{"formula": "C14H8AgN5 (1 1 -1)", "sg": "C2/c", "case": "top layer 2 H, then 2 C", "xc": "r²SCAN+rVV10", "mean of the two principal surface stresses (tension positive) [N/m]": 0.2}
{"formula": "YNi2Al3 (10-10)", "sg": "P6/mmm", "case": "top layer half a layer of Al, then Ni", "xc": "r²SCAN", "mean of the two principal surface stresses (tension positive) [N/m]": 1.2}
{"formula": "Ta4GaC3", "sg": "P63/mmc", "case": "(10-10) surface, ending in Ga (out of Ta2GaC2) over 2 Ta (out of Ta4C2), 2 C (out of Ta2GaC2), Ta2Ga (out of Ta2GaC2), Ta2C2 (out of Ta4C2), Ta2C2 (out of Ta2GaC2) and Ta2GaC2", "xc": "r²SCAN", "mean of the two principal surface stresses (tension positive) [N/m]": 4.2}
{"formula": "L12 Pt3In", "sg": "Pm-3m", "case": "(110) surface, ending in half a plane of Pt over PtIn", "xc": "r²SCAN", "mean of the two principal surface stresses (tension positive) [N/m]": 1.9}
{"formula": "Tb2Rh3Sn5", "sg": "Cmc21", "case": "(100) surface, ending in Tb2Rh3Sn5 over Tb2Rh3Sn5", "xc": "r²SCAN", "mean of the two principal surface stresses (tension positive) [N/m]": 2.1}
{"formula": "cubic Laves phase CaNi2 (1 0 0)", "case": "top layer half a layer of Ca, then 2 Ni", "xc": "r²SCAN", "mean of the two principal surface stresses (tension positive) [N/m]": 1.4}
{"formula": "SmAuGe (10-10)", "sg": "P63mc", "case": "top layer half a layer of Sm, then AuGe", "xc": "r²SCAN", "mean of the two principal surface stresses (tension positive) [N/m]": -0.7}
{"formula": "TiCoNiIr (1 1 1)", "sg": "Pmmm", "case": "top layer TiCoNiIr, then TiCoNiIr", "xc": "r²SCAN", "mean of the two principal surface stresses (tension positive) [N/m]": 2.0}
{"formula": "LaOs4B4 (1 1 0)", "sg": "P42/n", "case": "top layer half a layer of La, then B", "xc": "r²SCAN", "mean of the two principal surface stresses (tension positive) [N/m]": 0.5}
{"formula": "Cu2HgSnSe4 (1 0 0)", "sg": "Pmn21", "case": "top layer half a layer of Cu2Se2, then HgSnSe2, Cu2Se2 and HgSnSe2", "xc": "r²SCAN+rVV10", "mean of the two principal surface stresses (tension positive) [N/m]": 0.4}
{"formula": "CuAsO3", "sg": "R-3", "case": "(2-1-19) surface, ending in O over Cu2As2O4", "xc": "r²SCAN", "mean of the two principal surface stresses (tension positive) [N/m]": 0.0}
{"formula": "Pd2In (2 1 0)", "sg": "Pnma", "case": "top layer PdIn, then Pd", "xc": "r²SCAN", "mean of the two principal surface stresses (tension positive) [N/m]": 1.9}
{"formula": "Pr11Ni4In9 (1 1 0)", "sg": "Cmmm", "case": "top layer half a layer of Pr, then PrIn", "xc": "r²SCAN", "mean of the two principal surface stresses (tension positive) [N/m]": 0.8}
{"formula": "lithium azide (3 1 -1)", "sg": "C2/m", "case": "top layer N, then LiN", "xc": "r²SCAN", "mean of the two principal surface stresses (tension positive) [N/m]": -0.1}
{"formula": "RuRhZnSn", "sg": "F-43m", "case": "(100) surface, ending in half a plane of ZnSn over RuRh", "xc": "r²SCAN", "mean of the two principal surface stresses (tension positive) [N/m]": 1.6}
{"formula": "Fe2Pd3Au (1 0 0)", "sg": "P4/mmm", "case": "top layer half a layer of Fe2Au, then 3 Pd", "xc": "r²SCAN", "mean of the two principal surface stresses (tension positive) [N/m]": 1.8}
{"formula": "D019 Mn3Ga", "sg": "P63/mmc", "case": "(10-11) surface, ending in 2 Mn over MnGa", "xc": "r²SCAN", "mean of the two principal surface stresses (tension positive) [N/m]": 0.7}
{"formula": "BaPd3Sn2 (10-10)", "sg": "P6mm", "case": "top layer half a layer of BaPd, then Sn", "xc": "r²SCAN", "mean of the two principal surface stresses (tension positive) [N/m]": 1.2}
{"formula": "cerium mononitride (1 1 0)", "sg": "Fm-3m", "case": "top layer CeN, then CeN", "xc": "r²SCAN", "mean of the two principal surface stresses (tension positive) [N/m]": 1.1}
{"formula": "Zr5Te6 (10-10)", "sg": "P-3m1", "case": "top layer Te, then 2 Te, 2 Zr and Zr", "xc": "r²SCAN+rVV10", "mean of the two principal surface stresses (tension positive) [N/m]": 0.5}
{"formula": "Ni3Sn4 (10-11)", "sg": "R-3m", "case": "top layer Sn, then Sn and Ni", "xc": "r²SCAN", "mean of the two principal surface stresses (tension positive) [N/m]": 0.6}
{"formula": "ThAu2Ge2 (0 0 1)", "sg": "I4/mmm", "case": "top layer half a layer of Au, then Ge", "xc": "r²SCAN", "mean of the two principal surface stresses (tension positive) [N/m]": 1.0}
{"formula": "MgB2C2", "sg": "Cmce", "case": "(112) surface, ending in half a plane of B4C2 over C", "xc": "r²SCAN", "mean of the two principal surface stresses (tension positive) [N/m]": 0.1}
{"formula": "Sc3Co2Si3", "sg": "Cmcm", "case": "(100) surface, ending in Sc3Co2Si3 over Sc3Co2Si3", "xc": "r²SCAN", "mean of the two principal surface stresses (tension positive) [N/m]": 1.5}